Computed values

[r2SCAN+U+rVV10] LiMoF4 (P21/c): density = 4.21 g/cm³, energy above competing phases = 14 meV/atom
[r2SCAN+rVV10] DyInI3Br (P21/c, #14): density = 5.02 g/cm³, energy above competing phases = 32 meV/atom
[r2SCAN+rVV10] bismuth ruthenium telluride Bi2RuTe4 (R-3m, #166): density = 8.18 g/cm³, energy above competing phases = 198 meV/atom, cohesive energy = 3.23 eV/atom
[r2SCAN+rVV10] Cu3Sn (Pm-3m): density = 9.28 g/cm³, cohesive energy = 3.91 eV/atom, states at Fermi level = 0.268 per eV per atom; vs experiment: Cu3Sn (phase not stated): density 8.9 g/cm³ (298 K)
[r2SCAN+rVV10] platinum tin selenide PtSnSe (Pbca, #61): density = 10.29 g/cm³, energy above competing phases = 22 meV/atom, cohesive energy = 4.73 eV/atom
[r2SCAN meta-GGA] Li3AuZnAlAs3 (C2221, #20): density = 5.59 g/cm³, energy above competing phases = 39 meV/atom, cohesive energy = 3.02 eV/atom
[r2SCAN+rVV10] cadmium tin iodide CdSnI6 (R3, #146): density = 5.33 g/cm³, energy above competing phases = 29 meV/atom, cohesive energy = 2.18 eV/atom
[r2SCAN meta-GGA] potassium copper selenide KCuSe4 (P213, #198): density = 3.73 g/cm³, energy above competing phases = 70 meV/atom, cohesive energy = 2.89 eV/atom
[r2SCAN+rVV10] Hf3C2Te (P63/mmc, #194): density = 12.17 g/cm³, energy above competing phases = 25 meV/atom, cohesive energy = 7.34 eV/atom, states at Fermi level = 0.15 per eV per atom
[r2SCAN meta-GGA] intermetallic Ag3In8Ga (I4/mmm, #139): density = 7.48 g/cm³, energy above competing phases = -4 meV/atom, cohesive energy = 2.61 eV/atom, states at Fermi level = 0.33 per eV per atom
[r2SCAN meta-GGA] intermetallic MgAu4Zn3 (R-3m, #166): density = 13.05 g/cm³, energy above competing phases = 4 meV/atom, states at Fermi level = 0.25 per eV per atom
[r2SCAN+rVV10] scandium zirconium telluride ScZr3Te4 (P-3m1, #164): density = 7.15 g/cm³, energy above competing phases = 97 meV/atom, cohesive energy = 5.08 eV/atom, states at Fermi level = 0.64 per eV per atom
[r2SCAN+rVV10] AgRh2Ir3Sb4Se8 (P-3, #147): density = 9.26 g/cm³, energy above competing phases = 48 meV/atom, cohesive energy = 4.36 eV/atom, states at Fermi level = 0.13 per eV per atom
[r2SCAN meta-GGA] intermetallic TaVTc2 (Fm-3m, #225): density = 11.98 g/cm³, energy above competing phases = 49 meV/atom, cohesive energy = 6.75 eV/atom, states at Fermi level = 0.31 per eV per atom
[r2SCAN meta-GGA] cerium bismuth oxide CeBi6O12 (P-1, #2): density = 8.84 g/cm³, cohesive energy = 4.31 eV/atom
[r2SCAN+rVV10] Ba2AgAsTe (P63/mmc, #194): density = 5.87 g/cm³, energy above competing phases = 21 meV/atom, cohesive energy = 4.03 eV/atom
[r2SCAN meta-GGA] intermetallic Hg3Cd3In (I4mm, #107): density = 10.55 g/cm³, energy above competing phases = 23 meV/atom, states at Fermi level = 0.32 per eV per atom
[r2SCAN meta-GGA] intermetallic Zr3Co (Pnma, #62): density = 6.86 g/cm³, cohesive energy = 5.57 eV/atom, states at Fermi level = 1.207 per eV per atom; vs experiment: Zr3Co (PuBr3 (BRe3) type, Cmcm): density 7.07 g/cm³
[GGA-PBEsol] holmium vanadium boride HoVB4 (P6/mmm, #191): density = 7.65 g/cm³, states at Fermi level = 0.20 per eV per atom
[r2SCAN+U] lithium copper titanium oxide LiCu3Ti2O6 (C2/m, #12): density = 4.83 g/cm³, energy above competing phases = -13 meV/atom
[r2SCAN meta-GGA] Ba6Gd2Te3O18 (Immm, #71): density = 6.65 g/cm³, energy above competing phases = -50 meV/atom, cohesive energy = 5.31 eV/atom
[GGA-PBEsol] intermetallic Ba2Pd (P42/mnm, #136): density = 5.00 g/cm³, states at Fermi level = 0.37 per eV per atom
[r2SCAN+rVV10] CsRbCdSnTe4 (Fdd2): density = 4.85 g/cm³, energy above competing phases = 37 meV/atom, cohesive energy = 2.83 eV/atom
[r2SCAN+rVV10] zinc gold gallium telluride Zn2AuGaTe4 (I-42m, #121): density = 6.54 g/cm³, energy above competing phases = 29 meV/atom, cohesive energy = 2.88 eV/atom
[r2SCAN+rVV10] magnesium zinc telluride MgZnTe2 (R3m, #160): density = 4.66 g/cm³, energy above competing phases = 24 meV/atom, cohesive energy = 2.88 eV/atom
[r2SCAN meta-GGA] Cs3PO4 (Pnma): density = 4.63 g/cm³, energy above competing phases = -178 meV/atom, cohesive energy = 4.45 eV/atom
[r2SCAN meta-GGA] manganese iron germanide Mn3Fe2Ge3 (P63/mcm, #193): density = 7.49 g/cm³, energy above competing phases = 15 meV/atom, cohesive energy = 3.97 eV/atom, states at Fermi level = 0.44 per eV per atom
[r2SCAN+rVV10] NaMoIO6 (P21212, #18): density = 4.56 g/cm³, energy above competing phases = 22 meV/atom, cohesive energy = 4.33 eV/atom
[r2SCAN+rVV10] NaLi5P2 (P4/mmm): density = 1.77 g/cm³, energy above competing phases = 35 meV/atom, cohesive energy = 2.74 eV/atom
[r2SCAN meta-GGA] manganese scandium gallium sulfide MnScGaS4 (Pnma, #62): density = 3.41 g/cm³, energy above competing phases = 14 meV/atom, cohesive energy = 4.53 eV/atom
[r2SCAN+U] iron platinum oxide FePt3O6 (Cmmm, #65): density = 10.85 g/cm³, energy above competing phases = 11 meV/atom
[r2SCAN meta-GGA] zirconium selenide Zr3Se4 (Cmmm, #65): density = 6.24 g/cm³, energy above competing phases = 89 meV/atom, cohesive energy = 5.37 eV/atom, states at Fermi level = 0.56 per eV per atom